DFT results

Ni4SnSiO8 (F-43m) by PBEsol+U → largest atomic spin magnetic moment 1.732 μ_B
CaMn2NAs (Cmcm) by r²SCAN+rVV10 → largest atomic spin magnetic moment 3.305 μ_B
TiNbMoCo (F-43m) by SOGGA (remark: doubtful) → largest atomic spin magnetic moment 0.003 μ_B
Y5Ru2O12 (C2/m) by AM05 → largest atomic spin magnetic moment 1.627 μ_B
potassium tetrafluoroargentate(III) (KAgF4) (I4/mcm), neutral interstitial Ag (Ag(i)), simulation box of 24 atoms by DFT (PBEsol) → largest atomic spin magnetic moment 0.126 μ_B
Cr2InCl6(11-20) slab (P-31m), 6.2 Å thick by DFT (LDA) → largest atomic spin magnetic moment 3.236 μ_B
VGe2O6(001) slab (C2/c), 10.4 Å thick by HSE12s → largest atomic spin magnetic moment 1.437 μ_B
2H ε-gallium selenide, substitutional Au on the Se site (Au(Se)) (site 2 of 2), 1 out of 16 by TASK → largest atomic spin magnetic moment 0.120 μ_B
CaFeSbO5 (C2/c) by Hartree-Fock → largest atomic spin magnetic moment 4.436 μ_B
Cu2ZnGeTe4 (I-42m), substitutional vanadium on the Zn site, 1 out of 5 by hybrid DFT (HSE06) → largest atomic spin magnetic moment 2.280 μ_B
NiRhF6 (R-3) by DFT (r2SCAN) → largest atomic spin magnetic moment 1.806 μ_B
chalcopyrite CuBS2, substitutional Bi on the Cu site (Bi(Cu)), 1 out of 8 by SOGGA11 → largest atomic spin magnetic moment 0.000 μ_B